Simulation summary

r2SCAN meta-GGA run on ScZr₃C₃O (P4/mmm) finished: K0 = 220 GPa
HSE06 hybrid DFT run on LiTaN₂ (I4̄2d) finished: calculated minimum direct band gap = 3.50 eV
r2SCAN meta-GGA run on ordered Sn₁.₇₅Si₀.₂₅O (C2) finished: E_f = -1.09 eV atom⁻¹
r2SCAN meta-GGA run on SrTa₄O₁₁(101̄0) (P6₃22) finished: surface energy γ = 1.23 J/m^2
r2SCAN meta-GGA run on Tc₂Os₃C(101̄0) (P6̄m2) finished: surface energy γ = 3.49 J/m^2
DFT (PBEsol) run on CuBeSe₂ (I4̄2d) finished: ρ = 5.24 g/cm3, energy relative to competing phases = 72 meV atom⁻¹, DOS at EF = 0.77 per eV per atom
HSE06 hybrid DFT run on Sr₃IrO₆ (P2₁/c) finished: calculated energy gap = 1.96 eV
r2SCAN meta-GGA run on AlB2-type molybdenum diboride finished: current spin polarization (I_maj − I_min)/(I_maj + I_min) = 0.00 %, smallest principal value of the plasma frequency tensor = 8.13 eV, plasma frequency maximized over polarization directions = 9.08 eV, ρλ = 5.1 10⁻¹⁶ Ω m², ρλ along the best axis = 4.5 10⁻¹⁶ Ω m², ρ × λ (worst-case axis) = 5.5 10⁻¹⁶ Ω m²
r2SCAN meta-GGA run on NiSc₄N₃ (P4/nmm) finished: cell volume per atom = 12.6 A^3/atom
r²SCAN+rVV10 run on MoTeSe(010) (Pm) finished: surface energy γ = 1.05 J/m^2
r2SCAN meta-GGA run on Li₃Al₄AsS₆ (R3) finished: net magnetic moment μ = 0.00 μ_B/atom
Boltzmann equation in r²SCAN run on BaSiI (I-4), temperature: 300 finished: average lattice thermal conductivity at 300 K (r2SCAN) = 0.27 W m⁻¹ K⁻¹, κ_lat along the lowest-conductivity axis (T = 300 K, BTE, r²SCAN) = 0.26 W m⁻¹ K⁻¹, r2SCAN Boltzmann-transport lattice thermal conductivity anisotropy (highest/lowest direction) at 300 K = 1.11, mean relative spectral width of the phonon modes at 300 K from Boltzmann transport theory at the r²SCAN level = 5.43 %, Wigner coherence term as a fraction of the total lattice thermal conductivity at 300 K (r2SCAN, Boltzmann transport) = 32.37 %